When the lead molybdenum tungsten oxide Pb<sub>2</sub>MoWO<sub>8</sub> (I-4) is calculated with AM05 (remark: doubtful: it includes the strain energy of another functional's geometry), the formation energy is -1.85 eV atom⁻¹.
We ran r2SCAN on TiRu<sub>4</sub>NiAl<sub>2</sub> intermetallic (R-3m) and found that its formation energy is -0.56 eV atom⁻¹.
When InCuSn<sub>8</sub> intermetallic (C222) is calculated with PET-OMat-S (machine-learned potential), the formation energy is 0.05 eV atom⁻¹.
When zinc metasilicate (ZnSiO<sub>3</sub>) (R32) is calculated with PBEsol+D3 (remark: doubtful: it includes the strain energy of another functional's geometry), the formation energy is -2.19 eV atom⁻¹. Experimentally, ZnSiO3 (phase not stated) has a formation enthalpy of -1260 kJ/mol, or -2.612 eV/atom (298 K).
We ran MACE-MPA-0 (machine-learned potential) on the copper mercury germanide Cu<sub>9</sub>Hg<sub>2</sub>Ge (P4/mmm) and found that its formation energy is 0.09 eV atom⁻¹.
We ran SCAN+rVV10 on the barium lanthanum yttrium oxide Ba<sub>3</sub>La<sub>3</sub>YO<sub>9</sub> (R3) (remark: doubtful: it includes the strain energy of another functional's geometry) and found that its formation energy is -3.45 eV atom⁻¹.
When BaSrYNbO6 (I-4) is calculated with r2SCAN, the formation energy is -3.44 eV atom⁻¹.
When Cu<sub>2</sub>Sn intermetallic (P6<sub>3</sub>/mmc) is calculated with r2SCAN, the formation energy is 0.21 eV atom⁻¹.